orthorhombic Ca$_{3}$Ni$_{3}$Si$_{2}$ in #62 / DFT (r2SCAN) / C11: 74.1 GPa / C12: 34.5 GPa / C13: 41.2 GPa / C22: 143 GPa / C23: 26.8 GPa / C33: 83.5 GPa
monoclinic YRh$_{3}$As$_{2}$ in #12 / DFT (r2SCAN) / ρλ along the worst axis: 115 ×10⁻¹⁶ Ω m²
tetragonal Ti$_{2}$NbGe$_{2}$ in #127 / DFT (r2SCAN) (remark: metallic, and in good metals electrons carry most of the heat) / B/G ratio: 1.69 / longitudinal sound velocity: 6.38 km/s / shear wave velocity: 3.67 km/s / average acoustic velocity: 4.08 km/s / T$_{Debye}$: 480 K / glass limit of κ$_{lat}$: 1.2 W/m·K
rhombohedral Li$_{2}$PbSnCl$_{6}$ in #146 / r2SCAN+rVV10 / VB1–VB2 splitting: 0.59 eV
monoclinic C$_{9}$H$_{6}$N$_{2}$O$_{3}$ in #14 / r2SCAN+rVV10 shifted to the HSE06 gap / long-wavelength index of refraction: 1.93 / high-frequency dielectric constant: 3.72 / n at 589 nm: 2.03 / long-wavelength birefringence: 0.372 / birefringence value (Δn) at λ = 589 nm: 0.456 / Abbe number (ν$_{d}$): 10
rhombohedral Mg$_{9}$Ge$_{5}$ in #148 / DFT (r2SCAN) / electron band mass: 0.23 m_e
tetragonal SrGeN$_{2}$ in #122 / DFT (r2SCAN) / magnitude of the Ge quadrupole coupling constant: 22.1 MHz / highest zero-field quadrupole resonance frequency of the Ge nuclei: 3.69 MHz / V$_{zz}$ at the N nucleus: 4.67 ×10²¹ V/m² / quadrupole asymmetry parameter for nitrogen: 0.14 / magnitude of the N quadrupole coupling constant: 2.31 MHz / highest zero-field quadrupole resonance frequency of the N nuclei: 1.81 MHz
LaMg2Zn2Sn2 in R-3m / DFT (r2SCAN) (remark: metallic, and in good metals electrons carry most of the heat) / B/G ratio: 1.89 / longitudinal sound velocity: 4.07 km/s / shear wave velocity: 2.27 km/s / average acoustic velocity: 2.53 km/s / T$_{Debye}$: 265 K / glass limit of κ$_{lat}$: 0.59 W/m·K
orthorhombic MnPd$_{5}$Au$_{2}$ in #55 / DFT (r2SCAN) / shortest Mn–Pd bond length: 2.76 Å / shortest Pd–Au bond length: 2.77 Å
rhombohedral Sc$_{8}$CTe$_{4}$S$_{3}$ in #166 / DFT (r2SCAN) / theoretical E$_{g}$^SOC: 0.00 eV
tetragonal NaNdO$_{2}$ in #141 / GW (G0W0 from r2SCAN) (remark: 4f levels left out) / theoretical lowest direct bandgap: 5.63 eV / renormalisation factor Z at the valence-band maximum: 0.76 / quasiparticle renormalization factor Z at the CBM: 0.85
monoclinic GaBr$_{3}$ in #14 / r2SCAN+rVV10 shifted to the HSE06 gap / long-wavelength index of refraction: 1.88 / high-frequency dielectric constant: 3.55 / n at 589 nm: 1.93 / long-wavelength birefringence: 0.019 / birefringence value (Δn) at λ = 589 nm: 0.021 / Abbe number (ν$_{d}$): 26